Computed values

Li2CuI3 in P-3m1
functional: DFT-PBE
conduction-band effective mass: 0.47 m₀

Fe6PtNi5 in P4/mmm
functional: EAM (force field)
bulk modulus B0: 141 GPa

ordered KTa0.5Nb0.5O3 in Pmm2, +1.2% shear deformation between [001] and [100]
functional: DFT-PBE
remark: doubtful: the cells may differ in a second way, such as a distortion that only some of them made, so their differences needn't come from the stated change
hole conductivity effective mass (directional harmonic mean): 1.545 m₀
E_strained − E_unstrained: -0.306 meV atom⁻¹
shear stress: 0.852 GPa

Ti4CoAl7 in Imm2
functional: DFT-PBE
density of states within about 0.4 eV of the Fermi energy: 0.627 states/eV per atom

NaSn3 in Pm-3m, on the lattice of NaPb3
functional: MACE-MPA-0 (machine-learned potential)
longitudinal wave velocity of the polycrystalline aggregate: 2.487 km s⁻¹
transverse wave speed cT in a polycrystalline solid: 1.289 km s⁻¹
θD^el: 138.5 K

InNaO in P4/mmm, ε_biax = +0.75% in the (110) plane
functional: PET-MAD-S 1.6 (machine-learned potential)
E_strained − E_unstrained: 1.013 meV atom⁻¹
average in-plane normal stress (+ tensile, − compressive): 1.294 GPa

CoCuAl2 in P4/mmm, uniaxial [001] strain of -3%
functional: DFT-PBE
magnetic moment: 0.12 Bohr magnetons per atom

NbWSi4 in Amm2, ε_biax = +2.25% in the (010) plane
functional: DFT-PBEsol
density of states within about 0.2 eV of the Fermi energy: 0.598 states/eV per atom

CuAlO2 in P4/mmm
functional: PBE+D3(BJ)
remark: doubtful
density of states within about 0.2 eV of the Fermi energy: 0.263 states/eV per atom

GaB7N4Sb4 in Pmm2
functional: DFT (LDA)
density of states within about 0.4 eV of the Fermi energy: 0.282 states/eV per atom

ordered Sc0.5Al0.5N in Pna2_1, ε_biax = -2.25% in the (100) plane
functional: SevenNet-0 (machine-learned potential)
remark: doubtful: it relaxed to a cell whose proportions differ from the given one's by over 8%
E_strained − E_unstrained: 8.370 meV atom⁻¹
average in-plane normal stress (+ tensile, − compressive): -4.808 GPa

SnSi5 in I-4m2, uniaxial [100] strain of -2.4%
functional: GFN1-xTB (tight binding)
cell volume per atom: 23.1 Å³/atom

Mg3PAs in Pmm2
functional: PBE+D3
frequency of the lowest Γ-point optical mode (negative values denote imaginary frequencies): 107.1 cm-1

Mo3Ir in Pm-3n, ε_biax = -1.2% in the (001) plane
functional: MACE-MPA-0 (machine-learned potential)
cell volume per atom: 15.0 Å³/atom

GaAlO3 in R3m, +1% biaxial strain in the (0001) plane
functional: PBE+D4
cell volume per atom: 10.0 Å³/atom

Ca2Sc2CAs2 in P-6m2, uniaxial [0001] strain of +2.4%
functional: DFT-PBEsol
remark: without LO-TO splitting
highest phonon wavenumber at q = 0 (without LO–TO splitting): 405 cm-1

gamma-Ge3N4 in Fd-3m
functional: DFT-PBEsol
remark: doubtful: it includes the strain energy of another functional's geometry
E_f: -0.13 eV atom⁻¹
expt.: Ge3N4 (phase not stated): formation enthalpy -63 kJ/mol

CoRu in R-3m
functional: DFT-PBE
remark: not the ground state
density of states within about 0.2 eV of the Fermi energy: 1.358 states/eV per atom
Fermi velocity averaged over the Fermi surface: 4.104 10⁵ m/s
spin polarisation in the vicinity of the Fermi level: -10.53 %
maximum atom-resolved spin moment: 0.983 μB

Sn4AsF4Cl in Cm, ε_biax = +1% in the (010) plane
functional: vdW-DF2
E_strained − E_unstrained: 0.568 meV atom⁻¹
average in-plane normal stress (+ tensile, − compressive): 0.360 GPa

AgCuCoSn in F-43m, on the lattice of AgCuAuSn
functional: DFT (LDA)
theoretical energy band gap: 0.00 eV

GaAl2As3 in P3m1
functional: PET-MAD-S 1.6 (machine-learned potential)
frequency of the lowest Γ-point optical mode (negative values denote imaginary frequencies): 63.05 cm-1

Mn2IrPd in C2/m
functional: PW91
magnetic moment: 0.00 Bohr magnetons per atom

Cd2SeTe in P-4m2
functional: DFT-PBE
remark: without LO-TO splitting
highest phonon wavenumber at q = 0 (without LO–TO splitting): 154 cm-1

GdB2C2 in P4/mbm
functional: DFT-r2SCAN
density of states within about 0.2 eV of the Fermi energy: 0.177 states/eV per atom
spin polarisation in the vicinity of the Fermi level: 3.22 %
maximum atom-resolved spin moment: 6.779 μB